formula, case, theory, remark, lower limit of the common logarithm of the Cu(111)-to-Ta2O5 uptake-rate ratio at 150 °C, lower limit of the common logarithm of the Cu(111)-to-Ta2O5 uptake-rate ratio at 250 °C, lower limit of the common logarithm of the Cu(111)-to-Ta2O5 uptake-rate ratio at 350 °C, "upper bound for the uptake rate on Cu(111) relative to that on Ta2O5, as log10, at 150 °C", "upper bound for the uptake rate on Cu(111) relative to that on Ta2O5, as log10, at 250 °C", "upper bound for the uptake rate on Cu(111) relative to that on Ta2O5, as log10, at 350 °C"
bare Cu(111) versus amorphous Ta2O5 with 4.7 OH per nm², "initial uptake of (cyclopentadienyl)trimethoxohafnium with no inhibitor, precursor at 10 Pa", transition-state theory on r²SCAN+rVV10 (no better than guessing on published processes), "this method missed its lab check on sticking probabilities; first steps on ideal surfaces, not a film's selectivity; one patch of a glass that a learned potential made; the limits are for a further step that takes 1 s or no time; the slab has a lower form; this approach missed its lab check on selectivity", -1.7, -5.2, -6.6, -0.2, -1.4, -2.4